Calculated properties

orthorhombic InGaP2 (Pmn21), -2% axial strain in the [100] direction; MACE-MPA-0+D3(BJ) (machine-learned potential); E_strain: 2.785 meV atom⁻¹; uniaxial stress (+ tensile, − compressive): -1.953 GPa
InAlO3 (Cm), -2% biaxial strain in the (001) plane; DFT-LDA; E_strain: 5.515 meV atom⁻¹; average in-plane normal stress (+ tensile, − compressive): -3.591 GPa
B2 AuZn, biaxial ε∥ = -1%, (001) plane; DFT (PBEsol) (remark: doubtful); E_strain: -1.503 meV atom⁻¹
Ga7AlP6Sb2 (Pm), -1% biaxial strain in the (001) plane; DFT (PBEsol); E_strain: 2.026 meV atom⁻¹; average in-plane normal stress (+ tensile, − compressive): -1.405 GPa
tetragonal K3Cd2Cl7 (I4/mmm), biaxial ε∥ = -1.5%, (100) plane; DFT (PBE); E_strain: 2.563 meV atom⁻¹; average in-plane normal stress (+ tensile, − compressive): -0.784 GPa
TiSi2C3 (P3m1), -4.5% biaxial strain in the (0001) plane; PET-OMat-S (machine-learned potential); E_strain: 68.48 meV atom⁻¹; average in-plane normal stress (+ tensile, − compressive): -23.18 GPa
cubic LaAlO3 (Pm-3m), biaxial ε∥ = +1%, (001) plane; DFT (PBE); E_strain: 2.291 meV atom⁻¹; average in-plane normal stress (+ tensile, − compressive): 3.446 GPa
wolframite-type MgWO4 (P2/c), -3% (010) biaxial strain, out-of-plane dimension fixed; r2SCAN meta-GGA; E_strain: 26.01 meV atom⁻¹; average in-plane normal stress (+ tensile, − compressive): -13.02 GPa
cubic GeBr4 (P-43m), biaxial ε∥ = +4.5%, (001) plane; rev-vdW-DF2; E_strain: 3.785 meV atom⁻¹; average in-plane normal stress (+ tensile, − compressive): 0.364 GPa
trigonal TiO2 (P3221), biaxial ε∥ = +2.4%, (0001) plane; Buckingham (force field); E_strain: 2.804 meV atom⁻¹; average in-plane normal stress (+ tensile, − compressive): 0.878 GPa
rhombohedral MgZnO2 (R-3m), +3% axial strain in the [11-20] direction; PET-OMat-S (machine-learned potential); E_strain: 5.592 meV atom⁻¹; uniaxial stress (+ tensile, − compressive): 5.922 GPa
S (Pm-3m), +0.5% uniaxial strain along [111]; vdW-DF-C09 (remark: doubtful: the k-mesh, or the interpolation on it, may be too coarse); E_strain: -0.103 meV atom⁻¹; uniaxial stress (+ tensile, − compressive): -0.114 GPa
orthorhombic CsPd2F5 (Imma), biaxial ε∥ = +2.25%, (001) plane; PET-MAD-S 1.6 (machine-learned potential); E_strain: 3.507 meV atom⁻¹; average in-plane normal stress (+ tensile, − compressive): 1.405 GPa
GaAlSb2 (P3m1), +1.5% uniaxial strain along [11-20], other dimensions held; PET-MAD-S 1.6 (machine-learned potential); E_strain: 1.944 meV atom⁻¹; uniaxial stress (+ tensile, − compressive): 1.403 GPa
tetragonal Hf2SnSiO8 (I-4m2), +2% (100) biaxial strain, out-of-plane dimension fixed; SevenNet-l3i5 (machine-learned potential); E_strain: 14.21 meV atom⁻¹; average in-plane normal stress (+ tensile, − compressive): 8.421 GPa
hexagonal LiRuN (P63mc), biaxial ε∥ = +2.4%, (0001) plane; DFT (PBE); E_strain: 18.07 meV atom⁻¹; average in-plane normal stress (+ tensile, − compressive): 9.286 GPa